Simulation summary

Formula; System; experiment; Method; Result
awaruite (Ni3Fe); -; ordered moment = 3 μB (for Fe, ordered alloy, approximate value, neutron scattering); PBE; "D(E) averaged from about 0.2 eV below to about 0.2 eV above EF 0.698 states/eV per atom; spin polarisation near the Fermi level -58.16 %; largest local spin magnetic moment μ_spin 2.824 μB"
ZrSnS2Se2; sheet, -1% biaxial strain in its plane; -; PBEsol; "D(E) averaged from about 0.2 eV below to about 0.2 eV above EF 0.163 states/eV per atom; E_strained − E_unstrained 1.969 meV atom⁻¹; mean in-plane 2D stress (positive = tensile) -0.780 N/m"